Calculated properties

[r2SCAN] AlN, complex of a germanium-on-aluminum substitution and a lithium-on-aluminum substitution (Ge_Al–Li_Al), energetically preferred configuration in each charge state (remark: not checked against measurements): algebraically smallest eigenvalue of P_ij, the elastic dipole tensor, in the -1 charge state with E_F at the valence-band edge (positive if the crystal expands) = -2.4 eV, second-largest principal value of the elastic dipole tensor P_ij at q = -1 with the Fermi level at the valence band edge (positive sign for expansion) = 8.2 eV, largest elastic dipole eigenvalue at charge -1, Fermi energy at the valence-band maximum (positive if the lattice expands) = 8.5 eV
[HSE06] GaN, complex of a cadmium-on-gallium substitution and a fluorine-on-nitrogen substitution (Cd_Ga–F_N), energetically preferred configuration in each charge state (remark: not checked against measurements): algebraically smallest eigenvalue of P_ij, the elastic dipole tensor, in the -1 charge state with E_F at the valence-band edge (positive if the crystal expands) = 9.1 eV, second-largest principal value of the elastic dipole tensor P_ij at q = -1 with the Fermi level at the valence band edge (positive sign for expansion) = 12.7 eV, largest elastic dipole eigenvalue at charge -1, Fermi energy at the valence-band maximum (positive if the lattice expands) = 23.7 eV
[HSE06] bixbyite Sc2O3, complex of a magnesium-on-scandium substitution and a scandium monovacancy (Mg_Sc–V_Sc), energetically preferred configuration in each charge state (remark: the supercell may bias an open shell's anisotropy; not checked against measurements): algebraically smallest eigenvalue of P_ij, the elastic dipole tensor, in the -1 charge state with E_F at the valence-band edge (positive if the crystal expands) = -5.0 eV, second-largest principal value of the elastic dipole tensor P_ij at q = -1 with the Fermi level at the valence band edge (positive sign for expansion) = 6.1 eV, largest elastic dipole eigenvalue at charge -1, Fermi energy at the valence-band maximum (positive if the lattice expands) = 7.6 eV
[PBEsol] fluorite CaF2, interstitial aluminum (Al_i), in the lowest-energy configuration along its migration path (remark: a rival form or path lies close; not checked against measurements): algebraically smallest eigenvalue of P_ij, the elastic dipole tensor, in the +1 charge state with E_F at the valence-band edge (positive if the crystal expands) = 11.3 eV, second-largest principal value of the elastic dipole tensor P_ij at q = +1 with the Fermi level at the valence band edge (positive sign for expansion) = 11.3 eV, largest elastic dipole eigenvalue at charge +1, Fermi energy at the valence-band maximum (positive if the lattice expands) = 15.3 eV